DFT-r2SCAN gives the (101) surface of Ba2LaRh (space group P4/nmm) (t_film = 4.0 Å) a surface energy per unit area of 0.57 J/m².
PET-OMAD-S+D3(BJ) (machine-learned potential) gives the (100) surface of AlB2P2As (space group I-4m2) (t_film = 8.6 Å) a surface energy per unit area of 1.61 J/m².
DFT (LDA) gives the (110) surface of GeTe2 (space group I-42d) (t_film = 20.5 Å) (remark: doubtful: it includes the strain energy of another functional's geometry) a surface energy per unit area of 0.40 J/m².
DFT-r2SCAN predicts that the (100) surface of Mg4AgCu (space group I422) (13.0 Å film) has a surface energy per unit area of 1.07 J/m².
r²SCAN+SOC gives the (10-10) surface of Pd2Bi (space group P-62m) (t_film = 20.0 Å) (remark: doubtful: it includes the strain energy of another functional's geometry) a surface energy per unit area of 0.81 J/m².
PET-OMat-S (machine-learned potential) predicts that the (100) surface of CdHg4S2Se3 (space group I-4m2) (t_film = 4.3 Å) has a surface energy per unit area of 0.12 J/m².
DFT-PBEsol predicts that the (101) surface of Ta4W5 (space group I4/mmm) (t_film = 6.1 Å) has a surface energy per unit area of 3.67 J/m².
DFT-r2SCAN gives the (11-20) surface of InGa4As3Sb2 (space group R3m) (t_film = 8.4 Å) a surface energy per unit area of 0.55 J/m².
r²SCAN+SOC gives the (101) surface of NbPd2Al3 (space group P4/mmm) (14.1 Å film) (remark: doubtful: it includes the strain energy of another functional's geometry) a surface energy per unit area of 1.89 J/m².
r²SCAN+SOC predicts that the (11-20) surface of Ta4Al2CN (space group P-3m1) (t_film = 7.5 Å) (remark: doubtful: it includes the strain energy of another functional's geometry) has a surface energy per unit area of 2.68 J/m².
PET-OMat-S (machine-learned potential) predicts that the (100) surface of Y5CS5 (space group C2/m) (t_film = 11.5 Å) has a surface energy per unit area of 1.20 J/m².
DFT-r2SCAN predicts that the (11-20) surface of ScPd2AgGa2 (space group P-3m1) (t_film = 8.8 Å) has a surface energy per unit area of 1.34 J/m².
PET-OMat-S (machine-learned potential) predicts that the (100) surface of KLiZnTe2 (space group I-4m2) (13.0 Å film) has a surface energy per unit area of 0.30 J/m².
r²SCAN+SOC gives the (110) surface of Ta3WMo (space group C2/m) (t_film = 8.6 Å) (remark: doubtful: it includes the strain energy of another functional's geometry) a surface energy per unit area of 3.25 J/m².
DFT-PBEsol predicts that the (001) surface of Ca2WO5 (space group C2) (5.4 Å film) has a surface energy per unit area of 0.66 J/m².
MACE-MPA-0 (machine-learned potential) predicts that the (11-20) surface of LiBaP (space group P-6m2) (t_film = 17.5 Å) has a surface energy per unit area of 0.67 J/m².
DFT (LDA) gives the (010) surface of Sc2Ga3AlN6 (space group Cmmm) (t_film = 19.2 Å) (remark: doubtful: it includes the strain energy of another functional's geometry) a surface energy per unit area of 1.07 J/m².
MACE-MPA-0 (machine-learned potential) predicts that the (110) surface of FePtCu2 (space group P4mm) (t_film = 7.6 Å) has a surface energy per unit area of 1.67 J/m².
HISS gives the (11-20) surface of PtNi3Al6 (space group P3m1) (t_film = 6.1 Å) (remark: doubtful: it includes the strain energy of another functional's geometry) a surface energy per unit area of 1.84 J/m².
r²SCAN+D3(BJ) predicts that the (010) surface of Ca2GaGeAs (space group P21/m) (t_film = 4.1 Å) (remark: doubtful: it includes the strain energy of another functional's geometry) has a surface energy per unit area of 0.80 J/m².
SOGGA predicts that the (100) surface of TaNi7As2 (space group I4/mmm) (5.5 Å film) (remark: doubtful: it includes the strain energy of another functional's geometry) has a surface energy per unit area of 2.05 J/m².
DFT-r2SCAN predicts that the (110) surface of CrB-type HfAl (space group Cmcm) (t_film = 6.2 Å) has a surface energy per unit area of 2.29 J/m².
DFT-PBEsol gives the (11-20) surface of HgGa4P4Se (space group R3m) (t_film = 5.8 Å) a surface energy per unit area of 0.72 J/m².
DFT-r2SCAN gives the (010) surface of NaPSe3 (space group C2/m) (t_film = 15.3 Å) a surface energy per unit area of 0.21 J/m².
DFT-PBEsol gives the (001) surface of Ca3CrN3 (space group Cmcm) (t_film = 12.5 Å) a surface energy per unit area of 0.85 J/m².
DFT-HSE06 gives the (101) surface of Rb2TeCl6 (space group I4/m) (t_film = 5.9 Å) a surface energy per unit area of 0.05 J/m².
r²SCAN+SOC gives the (110) surface of Heusler VRu2Ga (t_film = 4.2 Å) a surface energy per unit area of 2.44 J/m².
PET-MAD-S 1.6 (machine-learned potential) gives the (001) surface of HfGe (space group Fm-3m) (t_film = 5.4 Å) a surface energy per unit area of 1.03 J/m².
HSEsol predicts that the (110) surface of CuPtSb (space group F-43m) (6.4 Å film) (remark: doubtful: it includes the strain energy of another functional's geometry) has a surface energy per unit area of 1.05 J/m².
HISS predicts that the (11-20) surface of V4SnC2Se (space group P-6m2) (4.6 Å film) (remark: doubtful: it includes the strain energy of another functional's geometry) has a surface energy per unit area of 1.69 J/m².
PET-MAD-S 1.6 (machine-learned potential) gives the (100) surface of LaRu2GeSi (space group I4mm) (t_film = 6.3 Å) a surface energy per unit area of 1.98 J/m².
rev-vdW-DF2 gives the (11-20) surface of Al3BN2P2 (space group P3m1) (t_film = 8.2 Å) (remark: doubtful: it includes the strain energy of another functional's geometry) a surface energy per unit area of 0.74 J/m².